DFT results

Calculations on the point defect Au_i in diamond cubic Si (M_tot = 1 μ_B at q = 0, M_tot = 0 μ_B at q = -1, metastable state at q = 0) with HISS (remark: one charge is never the lowest (negative U); the carrier changes its orbital on the way; one vibration describes it poorly; from an extrapolated curve; such barriers missed their lab check, and real ones can be far lower) yield a Marcus barrier for electron capture in charge state 0 of 0.01 eV.